Simulation summary

When Pd2CuNiIn4Bi2 in P3m1 (1 + 1 superlattice) is calculated with r2SCAN meta-GGA, the DOS within ~0.4 eV of EF is 0.415 states/eV per atom.
When Zn2GaAl in C2/m is calculated with r2SCAN+D4, the DOS within ~0.4 eV of EF is 0.289 states/eV per atom.